Calculated properties

| compound | symmetry | method | shortest interatomic distance involving Co [Å] |
|---|---|---|---|
| AlCo | Cm, no. 8 | PBEsol | 2.399 |
| monoclinic CoGe | - | PBEsol | 2.348 |